| compound | system | theory | remark | (φn^top − φn^bottom)/e at zero displacement field [V] |
|---|---|---|---|---|
| W/o-Hf₀.₅Zr₀.₅O₂/W stack in short circuit ((001)-oriented Pca2_1 film, (110)-oriented metal) | 8 cation planes thick, ordered alloy, bcc W strained to fit the film, abrupt single-domain model, polarization relative to cubic fluorite, Mo replacing the metal in the top electrode's first plane | LDA on r2SCAN+rVV10 geometries | not checked against measurements; such voltages were far off in lab checks, mostly with the wrong sign | -0.13 |
| short-circuited TiN(111)/Al₀.₆₇Sc₀.₃₃N(0001)/TiN(111) capacitor with a wurtzite film and Ti-terminated electrodes | 8 cation planes thick, ordered alloy with zigzag chains of the rarer cation, rock-salt TiN strained to fit the film, abrupt single-domain model, with Ta in place of the metal of the electrode's first plane at its top interface | TASK on r2SCAN+rVV10 geometries | not checked against measurements; the electrode is strained by up to 5.6%; an electrode reconstructed; such voltages were far off in lab checks, mostly with the wrong sign | -0.05 |